Computed values

According to DFT-r2SCAN, ZnBe15O16 (P-4m2) has a bulk modulus of 219 GPa.
According to DFT-r2SCAN, Sn7Ir3O20 (Cmmm) has a bulk modulus of 228 GPa.
According to DFT-r2SCAN, PbSn2O5 (Pbam) has a bulk modulus of 119 GPa.
At the r²SCAN+rVV10 level, TlIn7S8 (R3m) shows a bulk modulus of 31 GPa.